crystal, space group, case, theory, remark, result, observed
a-InGaZnO4 (cooling rate 3 K/ps), -, "Ga atom (bonded to 4 O; 3.61 Å from the defect) at an O vacancy (charge 0; the missing O was bonded to 3 In; nearest metals In at 1.7 Å, In at 2.1 Å, In at 2.4 Å, Ga at 2.9 Å and Ga at 3.5 Å)", DFT-r2SCAN, not checked against measurements; a learned potential made the glass; with the core hole its sign may differ, "Ga 1s binding energy shift in the initial-state approximation, relative to the Ga mean in the pristine film 0.04 eV; initial-state Ga 1s core-level binding energy shift relative to the same atom in the defect-free structure 0.04 eV", -
VCl3, R-3, -, r2SCAN+rVV10//rev-vdW-DF2, not checked against measurements; has imaginary modes; open d shells are described poorly without a U, formation enthalpy -1.70 eV atom⁻¹, "formation enthalpy -137 kcal/mol, or -1.49 eV/atom (BiI3 type)"
"amorphous Si3N4 film surface with NH2 and NH site densities of 4.3 and 4.3 nm⁻², respectively", -, "reaction [C5H7O2]* + HfCp(NMe2)3 → NMe2* + [C5H7O2]Hf(C5H5)(NMe2)2 (HfCp(NMe2)3 = (cyclopentadienyl)tris(dimethylamido)hafnium) at a full inhibitor layer of acetylacetone (enol) (bound by Hacac + NH2* → C5H7O2* + NH3; 3.4 per nm²), 1.16 nm² cell", r2SCAN+rVV10, "not checked against measurements; a structure isn't fully relaxed; from a constrained structure, not a true saddle; its edge-sharing tetrahedra may be unusually reactive; one patch of a glass that a learned potential made; other bonds change too; the slab has a lower form", "apparent activation energy relative to the separated reactants 4.63 eV; ETS − EIS, with the adsorbed state as initial state (IS) 5.34 eV", -
amorphous Ga-Zn oxide (Ga:Zn = 1:1), -, "Zn atom (bonded to 4 O; 3.66 Å from the defect) at an O vacancy (charge 0; the missing O was bonded to 2 Ga and 1 Zn; nearest metals Zn at 1.6 Å, Ga at 1.6 Å, Ga at 2.7 Å, Zn at 3.7 Å and Ga at 3.7 Å)", DFT-r2SCAN, such values missed their lab check; a learned potential made the glass, C_Q(⁶⁷Zn) 13.1 MHz; quadrupolar asymmetry 0.47, -
2H-moly disulfide, #194, "Fe-on-Mo substitution, with the pure elements as reservoirs", rev-vdW-DF2 with HSE06 band edges, not checked against measurements, defect formation enthalpy with the Fermi energy at midgap 3.06 eV; ground-state defect charge for EF − EV = Eg/2 0.00 e, -
wurtzite gallium mononitride, #186, "In-on-Ga substitution, neutral", DFT-PBEsol, -, minimum principal value of the onsite force-constant tensor Φii of the indium atom 17.9 eV/Å²; intermediate principal value of the onsite force-constant tensor Φii of the indium atom 18.8 eV/Å²; In self-force constant along the stiffest principal axis 18.8 eV/Å², -
"tricarbonyl(1,3-cyclohexadiene)ruthenium adsorbed on bare RuAl(110)", -, "coverage 1.00 per nm², intact", r2SCAN+rVV10, -, largest change in d(C–C) from the free to the adsorbed molecule -0.028 Å, -
gas-phase dissociative attachment (e + C3F3 → C2F⁻ + CF2), -, parent molecule: trifluoropropargyl radical, ωB97M-V//ωB97X-D3(BJ), not checked against measurements, thermochemical reaction threshold ΔE(0 K) 0.78 eV, -
a free-standing (-111) film of 3 cation layers cut from monoclinic (P21/c) ZrO2, -, with 4 H2O taken up on each face per 44 Å² cell, r2SCAN+rVV10, this method missed its lab check, "surface energy γ (mean of both faces, relative to the crystal and free H2O at 0 K) -0.39 J m-2; reaction energy per H2O taken up by the bare film (negative if exothermic) -1.214 eV", -
a single Ta adatom at an A step (with a square microfacet) of Co(0001), -, -, RPBE, -, first-neighbor distance to Co at the foot of the step 2.36 Å; Bader charge at the step's foot 0.78 e; absolute Hirshfeld spin magnetic moment at the base of the step 0.85 Bohr magnetons, -
Al3Ti, I4/mmm, "Al on Ti's site paired with one Ti vacancy, D022 structure", RPBE + transition-state theory with r2SCAN vibrations, the same calculation in r2SCAN missed its lab check on diffusion in compounds, log10 of the defect diffusion coefficient along the c axis in cm²/s at 300 °C -34.7, -
H-covered 4H-SiC(000-1) with bilayer steps, -, "band of the Si-H stretch of SiH bonded to three C (2 modes per cell) at the reacting site before the step H* + H* → H2(g) (at two neighbouring atoms of a step's edge (Si-H and Si-H); with very narrow terraces), 2.6 nm² cell", r2SCAN+rVV10, -, ω_harm (lowest mode of the band) 2129 cm-1; harmonic wave number of the uppermost mode in the band 2137 cm-1, -
"S-doped GaAs (F-43m, 6.25% of As sites substituted, 1.4×10²¹ cm⁻³)", -, "periodic array of neutral dopants, at the undoped r2SCAN lattice, no spin-orbit coupling", DFT-r2SCAN, not checked against measurements, "M_rms·V_cell for dopant scattering of electrons (q = 1.11 Å⁻¹, states 0.41 eV from Ec) 50 eV Å³", -
β-ZrF4(100) surface, -, "reaction Zr(py)* + 4 F* → Zr vacancy + ZrF4(py)(g) (py = pyridine) at a top Zr atom (originally bonded to 6 F), 1.54 nm² cell", rev-vdW-DF2//r2SCAN+rVV10, not checked against measurements, etch product desorption energy 3.10 eV, -
zinc-blende InP, F-43m, "Sn on In's site, charge +1, no free-carrier scattering", PBEsol (partly with r2SCAN force constants) + T-matrix and Boltzmann transport, the same calculation in r2SCAN missed its lab check on dopants that give free carriers; the defect's scattering is probably a little low, "lattice contribution to the thermal conductivity at room temperature with 1 × 10¹⁷ defects per cm³ 51.1 W/m·K; lattice thermal conductivity at room temperature for a defect concentration of 1 × 10¹⁸ cm⁻³ 51.0 W/m·K; lattice thermal conductivity κl (300 K, 1e19 defects/cm³) 49.9 W/m·K; κ_latt(300 K) at a defect concentration of 1×10²⁰ cm⁻³ 42.2 W/m·K; lattice thermal conductivity at room temperature for a defect concentration of 1 × 10²¹ cm⁻³ 24.6 W/m·K", -
AlH(CH3)2 on Al/Sc-terminated Al3Sc(111), -, -, RPBE//rev-vdW-DF2, "the same calculation in rev-vdW-DF2 missed its lab check on binding energies; some starts fell apart, so it may be short-lived", free energy of adsorption with harmonic vibrational contributions at 200 °C and 10 Pa 0.43 eV; free energy of adsorption with harmonic vibrational contributions at 300 °C and 10 Pa 0.69 eV; free energy of adsorption with harmonic vibrational contributions at 400 °C and 10 Pa 0.96 eV, -
amorphous MoO3 with 4.1 × 10¹⁴ OH/cm² (model of Mo native oxide), -, "reaction O-H* + Hf(NMe2)4 → O-Hf(NMe2)3* + HNMe2 (Hf(NMe2)4 = tetrakis(dimethylamido)hafnium), 1.46 nm² cell", HSE06-D3(BJ)//r2SCAN+rVV10, not checked against measurements; its electronic state is in doubt; one patch of a glass that a learned potential made, reaction energy between isolated reactants and isolated products -1.86 eV; overall energy change from isolated reactants to isolated products (with annealing of the surface) -2.10 eV, -
low quartz (silicon(IV) oxide), -, "B-P pair (B_Si–P_Si), charge -1, spin 1/2, about C1 symmetry, nucleus: O with 1 P at 1.61 Å and 1 Si at 1.62 Å, 1.61 Å from the atom with the most spin, the higher in isotropic coupling's size of 2 such", DFT-HSE06, this charge is never the stable one, a_iso(¹⁷O) -25.3 MHz; anisotropic ¹⁷O hyperfine coupling constant b (A∥ = a + 2b) -4.73 MHz; nuclear quadrupole coupling constant of ¹⁷O -7.61 MHz; η_EFG 0.40; N↑ − N↓ in the atom's Voronoi cell 0.029 electrons; site-projected net spin of s character (PAW sphere) 0.003 electrons, -
gas-phase EI fragmentation CFClBrI + e⁻ → [CFClI]⁺ + Br + 2e⁻, -, -, ωB97M-V//ωB97X-D3(BJ), -, thermochemical reaction threshold ΔE(0 K) 10.29 eV, -
otherwise hydrogen-terminated Ge(110) surface, -, "reaction SiH3Cl(g) → SiH2Cl* + H* (dissociative adsorption) at two bonded surface atoms (bare Ge and bare Ge), 1.36 nm² cell", r2SCAN+rVV10, -, "ΔZPE‡ (transition state minus adsorbed state) -0.03 eV; zero-point vibrational contribution to the energy of the activated complex, relative to the separated reactants -0.01 eV; ΔE_ZPE of adsorption, prior to reaction 0.01 eV; zero-point correction to ΔE_rxn, from the separated reactants to the product 0.03 eV", -
pristine p(2×2)-reconstructed Si(100) with buckled dimers, -, "O atom (bonded to C, and to Si of the surface; O-C 1.31 Å, O-surface Si 1.83 Å) of intact adsorbed Mo(CO)6, coverage 0.85 per nm²", HSE06 ΔSCF on r2SCAN+rVV10 geometries, "its lab check passed, but had no case like this; at best metastable, as a reacted form is lower; less sure, as electrons probably drifted into a level that the hole pulls down", O 1s XPS peak position on a binding-energy scale zeroed at the adsorbate-free surface's vacuum level and calibrated with one measured line 537.24 eV, -
a free-standing (100) film of 6 cation layers cut from non-polar orthorhombic (Pbcn) Hf0.5Zr0.5O2, -, "indexed on a 4.9 × 5.7 × 5.2 Å cell, Hf and Zr in alternate planes, at -3% biaxial strain, bare", r2SCAN+rVV10, "not checked against measurements; the film left that phase as it relaxed, and what it became depends on the search", average bond length d_avg in cation layer 1 from the surface (mean of both sides of the slab) 2.080 Å; average bond length d_avg in cation layer 2 from the surface (mean of both sides of the slab) 2.130 Å; average bond length d_avg in cation layer 3 from the surface (mean of both sides of the slab) 2.134 Å, -
amorphous In-Ga-Zn-O (In:Ga:Zn = 2:1:2), -, H on metal at an O vacancy holding one H (charge -1; with two electrons trapped on metals), HSE06 on r2SCAN geometries, "such values missed their lab check, which had only other elements; a learned potential made the glass; most sites may ionize in a larger cell; some sites aren't minima in HSE06; some sites include a lasting rearrangement of the glass; most sites are probably less stable than at charge +1", "²H C_Q magnitude (mean of 10 sites) 0.063 MHz; smallest ²H NMR quadrupolar coupling magnitude C_Q in a set of 10 sites 0.032 MHz; unsigned quadrupolar coupling C_Q of the ²H nucleus, greatest value among 10 sites 0.094 MHz; site-to-site variation in the absolute ²H quadrupole coupling constant C_Q (1σ, 10 sites) 0.019 MHz", -
wurtzite ZnO, P63mc, "S on O's site next to interstitial Li, charge +1, atom: Zn with 3 O at 1.90 to 2.03 Å, 1 S at 2.27 Å and 1 Li at 2.45 Å, 2.3 Å from the defect", DFT-r2SCAN, -, ground-state Bader charge of Zn 1.17 e; Bader charge difference Δq of Zn (defective minus pristine crystal) -0.10 e, -
Rh, Fm-3m, Al on Rh's site at the intrinsic stacking fault on (111), PBEsol on r2SCAN geometries, not checked against measurements, "ΔE_seg (site adjacent to the fault plane, nearest position, negative = segregation favored) -0.154 eV", -
F⁻-mediated splitting of TiF3-OTi(OH)3 (TiO2 model cluster) at its Ti–O bond under aqueous conditions, -, "3 further explicit waters, etchant at 1 mol/L, a path on which the metal first binds the new group", PBE0-D3(BJ)/SMD//B3LYP-D4, "this method missed its lab check; the metal has fewer neighbors than in many solids, so may react far more easily than its film; the metal may hold too few waters; ωB97M-V's barriers on metals are below measured ones; forms with a further bridge, which can be much lower, were left out", "ΔG‡(25 °C, largest rise from reactants or any earlier minimum) 44.4 kJ mol⁻¹; base-10 logarithm of the per-bond Eyring rate in s⁻¹ at 25 °C and an etchant concentration of 1 mol L⁻¹ 5.0", -
"AlN(10-10), with one NH2 on each top Al and one H on each top N", -, "band of the twist of NH2 bonded to Al and Hf (mixed with the wag of NH2 bonded to Al and Hf; one mode per cell) at the reacting site after the step N-H* + Hf(NMe2)4 → N-Hf(NMe2)3* + HNMe2, 0.9 nm² cell", DFT-PBEsol, "not checked against measurements; the product may have lower forms; rough, from few k-points", "IIR per cell (in-plane, x + y) 190 km/mol", -
an isolated pair of neutral Cr and Rb atoms, -, "lowest electronic state found, the interaction energy over the bare nuclei's repulsion", scalar-relativistic r2SCAN, not checked against measurements, Coulomb screening function at an internuclear distance of 0.25 Å 0.181; Coulomb screening function at an internuclear distance of 0.3 Å 0.144; Coulomb screening function at an internuclear distance of 0.35 Å 0.114; Coulomb screening function at an internuclear distance of 0.4 Å 0.0892; Coulomb screening function at an internuclear distance of 0.45 Å 0.0711; Coulomb screening function at an internuclear distance of 0.5 Å 0.0580, -
Ruddlesden-Popper Sr3Ti2O7 supercell (2 f.u.) in which Zr replaces 1 of the Ti atoms, -, "stress-free, space group C2, the ideal Ruddlesden-Popper cell's axes a ≤ b", DFT-PBEsol, not checked against measurements; its symmetry isn't settled, lattice parameter a 3.920 Å; b 3.920 Å; c-axis length 20.577 Å; cell volume per formula unit 158.11 Å³; avg. ∠M–X–M (X = anion linking MX₆ octahedra) 170.8 °, -
gas-phase EI fragmentation pathway Hf(O)H2 + e⁻ → Hf(O)H + H⁺ + 2e⁻, -, -, B2GP-PLYP-D3(BJ)//ωB97X-D3(BJ), not checked against measurements, thermochemical reaction threshold ΔE(0 K) 16.49 eV, -
second intermediate in the aqueous cleavage of the Si-N bond of Si(NH2)3-NHBH2 (a cluster model of SiBN) by water, -, "3 further explicit waters, in pure water, associative path; at this point: adduct", ωB97M-V/SMD//B3LYP-D4, -, WBI of the Si–N bond to the leaving group 0.57; IAO partial charge of the central Si 1.73 e; IAO partial charge of the leaving nitrogen atom -0.90 e, -
alpha-GeSe, Pnma, "interstitial Al, with the pure elements as reservoirs", r2SCAN+rVV10 with HSE06 band edges, a lower state may be missing; not checked against measurements, defect formation enthalpy with the Fermi energy at midgap 0.74 eV; ground-state defect charge for EF − EV = Eg/2 1 e, -